LiCr5Se8 (lithium chromium selenide) (Cm) by r²SCAN → calculated band gap 0.63 eV
CaYCuTe3 (calcium yttrium copper telluride) (P21/m) by HSE06 → calculated band gap 1.07 eV
NdDy2In3Se6 (neodymium dysprosium indium selenide) (C2/m) by HSE06 (remark: 4f levels left out) → calculated band gap 1.06 eV
NaSr3SbO6 (R-3c) by HSE06 → calculated band gap 4.82 eV